| crystal | space group | case | theory | surface energy [J/m²] |
|---|---|---|---|---|
| InGaSSe | Pmn21 | (100) surface, 3.9 Å film | PET-MAD-S 1.6+D3(BJ) (machine-learned potential) | 0.42 |
| Ag2ClBr(110) surface | I-42d | 4.2 Å slab | PET-MAD-S 1.6 (machine-learned potential) | 0.13 |
| Sc2CoSiGe | C2/m | (010) surface, 7.8 Å film | PBEsol | 2.15 |
| Ta2Co3Sn(10-10) surface | P6_3/mmc | 12.9 Å slab | PBEsol | 3.03 |